Within SevenNet-l3i5 (machine-learned potential), Sr3YO in Pm-3m is found to have a B$_0$ of 30 GPa.